Computed values

Calculations on an O atom (bonded to 3 In and 1 Zn; 3.45 Å from the defect) at an O vacancy holding two H (charge +2; as one H on metal and a hydroxyl; the missing O was bonded to 2 Ga and 1 Zn; nearest metals Ga at 1.8 Å, Ga at 1.9 Å, Zn at 2.5 Å, Zn at 3.9 Å and Ga at 3.9 Å) in amorphous InGaZnO₄ with r²SCAN (remark: such values missed their lab check; a learned potential made the glass) yield a quadrupole coupling C_Q of ¹⁷O of -2.52 MHz and a field-gradient asymmetry η of 0.63.

With LDA, we obtain for (Ca, F) co-doped rutile TiO₂ with 1 Ca replacing Ti and 2 F replacing O in 16 formula units (lowest arrangement found, stress-free, space group P1, the ideal rutile cell's axes a ≤ b) (remark: the same calculation in r2SCAN+rVV10 missed its lab check; the rutile cell can't hold a distortion that may lower it; the cell is polar, so this may be a frozen ferroelectric's response; undoped rutile TiO2 comes out much too soft) a soft-mode frequency along a of 68 cm-1, a soft-mode frequency along b of 79 cm-1, a soft-mode frequency along c of 61 cm-1, a soft-mode share of the ionic permittivity along a of 0.21, a soft-mode share of the ionic permittivity along b of 0.29 and a soft-mode share of the ionic permittivity along c of 0.38.